First-principles data

tetragonal ZrO2 (P42/nmc) whose cation sites are 6.25% La and 3.12% Ge and whose O sites are 1.56% vacant for charge compensation (fully relaxed Zr29La2GeO63 supercell, one special quasi-random structure) was studied in r2SCAN+rVV10, where its effective coordination number of O equals 3.2 and its mean bond length of O equals 2.137 Å. An O atom (bonded to 2 Ga and 1 Zn; 3.28 Å from the defect) at an O vacancy holding one H (charge -1; as H on metal; the missing O was bonded to 2 Ga and 1 Zn; nearest metals Ga at 1.2 Å, Ga at 1.8 Å, Zn at 2.5 Å, Ga at 3.3 Å and Ga at 3.3 Å) in amorphous gallium zinc oxide with an atomic Ga:Zn ratio of 5:1 was studied in r2SCAN (remark: such values missed their lab check; a learned potential made the glass; metals trap two of the electrons, and in HSE06 such forms are almost never as stable as charge +1), where its quadrupole coupling C_Q of ¹⁷O equals 5.79 MHz and its field-gradient asymmetry η equals 0.30. Within r2SCAN+rVV10, wurtzite AlN with 12.5% Zn and 12.5% Si on the cation sublattice (zero stress, single Al36Zn6Si6N48 SQS, monodomain state) (remark: this method missed its lab check) is found to have a piezoelectric constant d33 of 4.4 pm/V, a piezoelectric constant d31 of -1.9 pm/V, a piezoelectric constant d15 of -2.9 pm/V and a piezoelectric constant d33,f of a clamped film (along c) of 3.32 pm/V. Within LAK on r2SCAN geometries, an O atom (neighbours Zn at 1.91 Å (which has 3 O), Zn at 1.97 Å (4 O), Zn at 2.17 Å (4 O), In at 2.18 Å (5 O); 1.92 Å from the defect) at an O vacancy holding one H (charge 0; as H on metal; the missing O was bonded to 1 In and 2 Zn; nearest metals Zn at 1.8 Å, In at 2.2 Å, Zn at 2.5 Å, Zn at 2.8 Å and Zn at 3.0 Å) in amorphous oxide with a metal composition of In:Ga:Zn = 1:3:6 (remark: not checked against measurements; a learned potential made the glass; it may ionize in a larger cell; this form is never the stable one in HSE06) is found to have an isotropic ¹⁷O hyperfine coupling of -82.0 MHz, a principal ¹⁷O hyperfine value (smallest in size) of -67.0 MHz, a principal ¹⁷O hyperfine value (middle in size) of -67.0 MHz and a principal ¹⁷O hyperfine value (largest in size) of -111 MHz. V_O + 2 F near the a-Al2O3/a-InGaZnO4 interface (1.6 Å into the a-InGaZnO4 from interface 2) was studied in HSE06 (remark: one site in one model; shallow levels aren't counted), where its stable charge across the gap of amorphous InGaZnO4 equals 0.00 e. La-doped layered hexagonal AlN (16.7% of cation sites, layers held flat) (in-plane cell vectors of the wurtzite phase's (0001) plane scaled by 0% biaxial strain, one special quasi-random Al40La8N48 cell) was studied in PBEsol (remark: not checked against measurements), where its lattice constant a equals 3.251 Å and its lattice constant c equals 5.131 Å. aqueous acid attack by H3O⁺ on cluster-modeled GaSb (Ga(OH)2(H2O)-SbH2) with hydrolytic Ga-Sb bond rupture (3 extra explicit H2O, [etchant] = 1 M, hydrolysis pathway) was studied in ωB97M-V/SMD//B3LYP-D4 (remark: this method missed its lab check; includes the metal's uptake of water; the metal may hold too few waters), where its Gibbs energy of the reactant complex relative to the separated reactants (25 °C) equals -13.9 kJ/mol, its Gibbs energy of the first transition state relative to the separated reactants (3 H transfers, 25 °C) equals 83.5 kJ/mol, its Gibbs energy of the intermediate relative to the separated reactants (with the bond whole and no new group other than water on the metal, 25 °C) equals 36.5 kJ/mol, its Gibbs energy of the second transition state relative to the separated reactants (Ga-O forms and Ga-Sb breaks, 25 °C) equals 45.3 kJ/mol and its Gibbs energy of the product complex relative to the separated reactants (25 °C) equals 12.6 kJ/mol. Within rev-vdW-DF2//r2SCAN+rVV10, the reaction OH(surface) + 1/2 Cl2(g) → Cl(surface) + 1/2 O2(g) + 1/2 H2(g) on OH-passivated 4H-SiC(0001) (one ligand per surface Si) with 1.0 Si–OH sites per nm² converted to Si–Cl (0.98 nm² surface cell) (remark: r2SCAN+rVV10 missed its lab check on metals; on the hexagonally stacked one of this polytype's two terraces; the starting surface has a lower form) is found to have a mean reaction energy (from zero up to this coverage) of 1.94 eV. CN(ads) → C(ads) + N(ads) on CoAl(110) with Al/Co termination was studied in RPBE//rev-vdW-DF2 (remark: not checked against measurements), where its reaction energy (each species adsorbed separately) equals 0.39 eV. Within PBEsol ΔSCF on r2SCAN+rVV10 geometries, a surface Ga atom (bonded to 5 O, and to N of the adsorbate; 1.7 Å below the adsorbate-free surface's top heavy atom) beside the adsorbed product of the step O-H* + Hf(NMe2)4 → O-Hf(NMe2)3* + HNMe2 on hydroxylated β-Ga2O3(010) surface with 5.8 terminal and 5.8 bridging OH groups per nm² (coverage 0.73 × 10¹⁴ cm⁻²) (remark: its lab check passed, but had no case like this; its calibration, in a metal, may not carry over; the product may have lower forms) is found to have a core-level Ga 2p3/2 binding energy (from the vacuum level of the adsorbate-free surface, calibrated to one measured line) of 1121.81 eV. A Zn atom (neighbours O at 1.98, 1.99, 2.16, 2.22 and 2.34 Å; nearest metal Ga at 3.22 Å; 2.44 Å from the defect) at interstitial H (charge +1; as a hydroxyl; nearest metals Ga at 2.4 Å, Ga at 2.4 Å, Zn at 2.4 Å, Ga at 2.7 Å and Zn at 2.9 Å) in amorphous oxide with a metal composition of In:Ga:Zn = 1:2:1 was studied in HSE06 on r2SCAN geometries (remark: such values missed their lab check; a learned potential made the glass), where its quadrupole coupling C_Q of ⁶⁷Zn equals 20.1 MHz and its field-gradient asymmetry η equals 0.33. the SiF2N(CH3)2* → N(CH3)2* + SiF2* reaction on silicon-terminated IrSi(011) (axes b < a < c) was studied in harmonic transition-state theory on rev-vdW-DF2 (remark: this method missed its lab check on barriers), where its log10 of the forward rate constant in s⁻¹ (200 °C) equals 7.9, its log10 of the forward rate constant in s⁻¹ (300 °C) equals 8.9, its log10 of the forward rate constant in s⁻¹ (400 °C) equals 9.6 and its log10 of the backward rate constant in s⁻¹ (300 °C, per site at unit coverages) equals 10.0.